r2SCAN predicts that α-cristobalite GeO2 in P41212 has an electrons per atom (filled shells, Ge 4s) of 0.5, a band centre from the valence band top (filled shells, Ge 4s) of -7.19 eV, an electrons per atom (filled shells, Ge 4p) of 0.9, a band centre from the valence band top (filled shells, Ge 4p) of -3.75 eV, an electrons per atom (filled shells, O 2p) of 5.0 and a band centre from the valence band top (filled shells, O 2p) of -1.95 eV.